Calculated properties

formula & method & energy relative to the initial configuration [eV] \\
\hline
Si: silicon with 3 As added and 4 Si removed, in charge state +1, structure d410b8 & DFT (r2SCAN) & -0.94 \\